At the r2SCAN+U level, RbAg₄Cu₃F₁₂ (Im3̄, No. 204) shows a Fermi-level density of states of 0.29 per eV per atom.
At the r2SCAN+rVV10 level, BaCuAl (P4/nmm, No. 129) shows a Fermi-level density of states of 0.59 per eV per atom.